Simulation summary

- MgGaAlSeS2Te (P1): r²SCAN formation energy per atom -1.03 eV/atom
- CaZnO2 (P3121), (10-10) surface, 6.3 Å film: PBEsol+D3(BJ) EA 2.05 eV
- AuAg12In2Sn (P4mm), neutral gold self-interstitial (Au_i), 32 atoms per supercell, pure elements as reference: vdW-DF (remark: doubtful: it includes the strain energy of another functional's geometry) ΔEf 4.26 eV
- Ga4AlN2As3 (R3m), (11-20) surface, 5.5 Å film: HSE calculated lowest direct bandgap 1.304 eV
- Hf3Zr4Sc5Co2Bi4 (Amm2): r²SCAN formation energy per atom -0.37 eV/atom
- ScZr2Zn3 (P4/mmm): SG4 density of states N(E) averaged over approximately EF ± 0.2 eV 0.783 states/eV per atom
- CdZn2S3 (Imm2), neutral missing sulfur atom (v_S) (next to 1 Cd and 3 Zn), supercell of 30 atoms: r²SCAN calculated max. energy gap near EF 2.279 eV, calculated energy of the lowest unoccupied state relative to the highest occupied state 2.279 eV
- TiSn2Pt2Se10 (C2/m): r2SCAN+D3(BJ) cell volume per atom 23.8 Å3/atom
- BaFeTeO6 (P312), neutral missing oxygen atom (v_O), supercell of 27 atoms: HSE calculated max. energy gap near EF 2.336 eV, calculated energy of the lowest unoccupied state relative to the highest occupied state 2.336 eV, cell spin magnetic moment 14 Bohr magnetons, largest atomic spin magnetic moment 4.127 Bohr magnetons
- NbGeAs (P4/nmm), (100) face, 8.9 Å thick layer: HSE work function φ 4.56 eV
- beta-Cr2N (P-31m), (10-10) surface, 4.1 Å film: r²SCAN surface energy σ 2.75 J/m²
- La7YCo3 (P3), neutral yttrium-on-lanthanum antisite defect (Y_La) (site 3 of 3), 33 atoms per supercell, pure elements as reference: HSE (remark: doubtful: it includes the strain energy of another functional's geometry) ΔEf -0.08 eV
- Sc6RuTe2 (P-62m): MS-B86bl density of states N(E) averaged over approximately EF ± 0.4 eV 0.945 states/eV per atom
- γ-Nb4N3, substitutional cadmium on the niobium site (Cd_Nb) (5-fold site), 1 out of 20: HSE (remark: doubtful: it includes the strain energy of another functional's geometry) substitution energy 3.55 eV
- YRhPt (Imma), neutral rhodium-on-platinum antisite defect (Rh_Pt), 36 atoms per supercell, pure elements as reference: BEEF-vdW (remark: doubtful: it includes the strain energy of another functional's geometry) ΔEf 0.39 eV
- TaTe4Cl (C2/c): r2SCAN+D3(BJ) cell volume per atom 29.1 Å3/atom